Calculated properties

Cr8C5P3 [C2] / r²SCAN (remark: doubtful: the cell and its end members may not have kept one structure) / mixing enthalpy with respect to Cmcm CrP and Cmcm CrC 141.2 meV/atom